Simulation summary

LDA run on HgZn2Te3 (P3m1) (remark: doubtful: it includes the strain energy of another functional's geometry) finished: ΔEf = -0.29 eV per atom
PBE run on TiGeSi (P2/c) finished: ΔEf = -0.47 eV per atom
MS2 run on ScCu2InO4 (C2/m) (remark: doubtful: it includes the strain energy of another functional's geometry) finished: ΔEf = -1.84 eV per atom
PBEsol run on GeC2O6 (C222) (remark: doubtful: it includes the strain energy of another functional's geometry) finished: ΔEf = -0.97 eV per atom
LDA run on PdAu (Pm-3m) (remark: doubtful: it includes the strain energy of another functional's geometry) finished: ΔEf = 0.01 eV per atom
MACE-MPA-0 (machine-learned potential) run on RbKAg8Te3Se3 (Pmm2) finished: ΔEf = -0.33 eV per atom
PBE+D4 run on Ba2CaNBi (P4/mmm) finished: ΔEf = -0.82 eV per atom
PET-MAD-S 1.6 (machine-learned potential) run on MgSb2 (P21/m) (remark: doubtful: it relaxed to a cell whose proportions differ from the given one's by over 8%) finished: ΔEf = -0.11 eV per atom
r²SCAN+rVV10 run on WSSe (Pm) finished: ΔEf = -0.79 eV per atom
PBE run on CoNi2Si6 (Immm) (remark: doubtful: it includes the strain energy of another functional's geometry) finished: ΔEf = -0.38 eV per atom
PET-MAD-S 1.6 (machine-learned potential) run on HfZr2N3 (P-3m1) finished: ΔEf = -1.96 eV per atom
r²SCAN run on TiSnSe4 (P2/m) (remark: doubtful: it includes the strain energy of another functional's geometry) finished: ΔEf = -0.78 eV per atom
PBEsol run on Mg2Zn3O5 (Cm) finished: ΔEf = -1.97 eV per atom
PBE run on ZrSSe (P63mc) (remark: doubtful: it includes the strain energy of another functional's geometry) finished: ΔEf = -1.27 eV per atom
PBEsol run on CdTe finished: ΔEf = -0.38 eV per atom [measured: formation enthalpy -92.5 kJ/mol, or -0.479 eV/atom (single crystal, 298 K)]
PBEsol run on Al10As2Sb3P5 (Pm) finished: ΔEf = -0.36 eV per atom
PBE run on Cd2Zn8Te3S3Se4 (Pm) (remark: doubtful: it includes the strain energy of another functional's geometry) finished: ΔEf = -0.58 eV per atom
PBEsol run on HfTi2 (C2/m) finished: ΔEf = 0.10 eV per atom
vdW-DF-cx run on Ge2BiSb3Te8 (Pm) (remark: doubtful: it includes the strain energy of another functional's geometry) finished: ΔEf = -0.14 eV per atom
PBEsol run on LuCuAuIn (F-43m) finished: ΔEf = -0.49 eV per atom
MACE-MPA-0 (machine-learned potential) run on Nd2Zr2O7 (Fd-3m) finished: ΔEf = -3.57 eV per atom [measured: formation enthalpy -967.24 kcal/mol (298 K)]
PBEsol run on MnW3 (Fm-3m) finished: ΔEf = 0.12 eV per atom
r²SCAN run on Al2AsBi (R3m) (remark: doubtful: it includes the strain energy of another functional's geometry) finished: ΔEf = -0.25 eV per atom
PET-MAD-S 1.6 (machine-learned potential) run on MgPbSSe (R3m) finished: ΔEf = -1.09 eV per atom